First-principles data

HSE06 hybrid DFT predicts that CrGe2Se3 in Immm has a calculated band gap of 0.0 eV.

DFT (PBE) predicts that Ti5CN4 in Immm (uniaxially strained by -1.6% along [001]) has a calculated band gap of 0.0 eV.